{"formula": "Fe5Al2Si", "sg": "Fmmm", "case": "Ge substituting for Al, 1 in 8", "xc": "PBEsol", "electronic density of states near the Fermi level (within about 0.4 eV) [states/eV per atom]": 0.807, "spin polarisation near the Fermi level [%]": 1.40, "net spin magnetization integrated over the cell [μ_B]": 0.174, "max. atomic spin moment ms [μ_B]": 2.199}
{"formula": "Zn₂Pd₅La₅", "sg": "C2/m", "case": "neutral La-site vacancy (10-fold site), 36-atom host supercell", "xc": "HSE06", "electronic density of states near the Fermi level (within about 0.4 eV) [states/eV per atom]": 0.563}
{"formula": "Cr₂₃C₆", "sg": "Fm-3m", "case": "Lu-for-Cr substitution (3-fold site), 1 of 23 replaced", "xc": "MS0", "electronic density of states near the Fermi level (within about 0.4 eV) [states/eV per atom]": 0.699}
{"formula": "V2Mo2Ge3Si5", "sg": "Amm2", "case": "Ti substituting for V (next to 3 Ge and 7 Si), 1 in 6", "xc": "HSE03", "electronic density of states near the Fermi level (within about 0.4 eV) [states/eV per atom]": 0.293}
{"formula": "CuPdV₃", "sg": "I4mm", "case": "neutral Cu-site vacancy, 25-atom host supercell", "xc": "HSE06", "electronic density of states near the Fermi level (within about 0.4 eV) [states/eV per atom]": 0.626}
{"formula": "TiZrSe₄", "sg": "P2/m", "xc": "MS-B86bl", "electronic density of states near the Fermi level (within about 0.4 eV) [states/eV per atom]": 0.182}
{"formula": "TiSc₈C₆", "sg": "P1", "case": "widely separated impurity pair", "xc": "PBEsol", "electronic density of states near the Fermi level (within about 0.4 eV) [states/eV per atom]": 0.679, "pair interaction energy (negative = attractive) [eV]": -0.046}
{"formula": "NbO", "sg": "Pm-3m", "case": "W substituting for Nb, 16.7% W", "xc": "SCAN", "electronic density of states near the Fermi level (within about 0.4 eV) [states/eV per atom]": 0.442}